HfSiC2 [R3m, No. 160], H_i^{0}, vs. pure elements, 28 atoms/cell / PBEsol / formation energy 0.6 eV
InGaAl2P4 [Pm], neutral Al-on-In antisite, 32-atom cell, from the pure elements / PBEsol / formation energy -0.8 eV
Ga6N5As [P3m1, No. 156], V_Ga^{0} (site 6 of 6), vs. pure elements, 36 atoms/cell / r2SCAN+D3(BJ) (remark: doubtful: it includes the strain energy of another functional's geometry) / formation energy -1.9 eV
AlIn3Sc2N6 [Pm, No. 6], V_N^{0} (next to 2 Al, 3 In and 1 Sc), vs. pure elements, 24 atoms/cell / SevenNet-l3i5 (machine-learned potential) / formation energy 1.7 eV